Computed values

Formula	Symmetry	Functional	Result
Ba2Fe(BO3)2	P-1	r2SCAN+U	energy separation to the next valence band of the same spin 1.18 eV
barium strontium manganese oxide BaSr2MnO5	I4/mcm, tetragonal	r2SCAN+U	energy separation to the next valence band of the same spin 0.15 eV
actinium uranium zirconium oxide AcUZrO6	P-31c, trigonal	r2SCAN+U	energy separation to the next valence band of the same spin 0.00 eV; absolute energy difference between the majority- and minority-spin VBMs 1.30 eV
SrLaFeSnO6	Pc, monoclinic	r2SCAN+U	energy separation to the next valence band of the same spin 0.00 eV
neptunium niobium oxide NpNb2O8	C2/m, monoclinic	DFT (r2SCAN)	energy separation to the next valence band of the same spin 0.84 eV
Os2OF8	C2/m, monoclinic	r2SCAN+rVV10	energy separation to the next valence band of the same spin 0.00 eV
Ba3Gd2O5Br2	I4/mmm, tetragonal	DFT (r2SCAN)	energy separation to the next valence band of the same spin 0.00 eV
CaVAs2O7	P21/c, monoclinic	r2SCAN+U	energy separation to the next valence band of the same spin 0.00 eV
Cm4Se7S	P1, triclinic	DFT (r2SCAN)	energy separation to the next valence band of the same spin 0.01 eV
MnAlCm3S7	P63, hexagonal	DFT (r2SCAN)	energy separation to the next valence band of the same spin 0.00 eV
lithium calcium osmium oxide Li3Ca2OsO6	C2/m, monoclinic	DFT (r2SCAN)	energy separation to the next valence band of the same spin 0.00 eV
potassium molybdenum bromide K2MoBr6	I4/m, tetragonal	r2SCAN+U+rVV10	energy separation to the next valence band of the same spin 0.05 eV
MnCl2·2H2O	C2/m, monoclinic	r2SCAN+U+rVV10	energy separation to the next valence band of the same spin 0.19 eV
Tl2PbPuBr8	P2/m	r2SCAN+rVV10	energy separation to the next valence band of the same spin 0.16 eV
zinc nickel chromium oxide ZnNiCr4O8	Cm, monoclinic	r2SCAN+U	energy separation to the next valence band of the same spin 0.11 eV
uranium tin sulfide U2Sn2S7	Imm2, orthorhombic	DFT (r2SCAN)	energy separation to the next valence band of the same spin 0.02 eV